First-principles data

* monoclinic HfO₂ [P2₁/c, monoclinic], Au dopant on a Hf site (Au_{Hf}), M_tot = 1 μ_B at q = -4, M_tot = 0 μ_B at q = -5: DD-r2SCAN (remark: it has rearranged away from the named sites; one charge is never the lowest (negative U); an unsure charge correction; such values missed their lab check) vertical transition energy for radiative electron capture, initial charge state -4 0.40 eV, vertical electron photoionization energy of the defect in charge state -5 3.09 eV
* Si-I, vanadium at an interstitial site, M_tot = 3 μ_B at q = +2, M_tot = 4 μ_B at q = +1: r²SCAN (remark: this level is far from its measurements; such energies were too low in their lab check) vertical transition energy for radiative electron capture, initial charge state +2 0.55 eV, vertical electron photoionization energy of the defect in charge state +1 0.59 eV, vertical emission energy for radiative capture of a hole by the defect in charge state +1 0.19 eV, vertical photoionisation energy for hole release from charge state +2 0.22 eV